Calculated properties

## Y₂O₂(O₂) (space group C2/m, monoclinic), (11-1) slab
r²SCAN results
valence band maximum below the vacuum level: 5.34 eV

## Na2TlGdCl6 (space group P21), (001) surface
r²SCAN results
valence band maximum below the vacuum level: 7.28 eV

## HfTeO₅ (space group C2/c, monoclinic), (11-2) slab
r2SCAN+rVV10 results
valence band maximum below the vacuum level: 7.24 eV

## Y₃AlS₆ (space group Cmc2₁, orthorhombic), (110) slab
r2SCAN+rVV10 results
valence band maximum below the vacuum level: 5.97 eV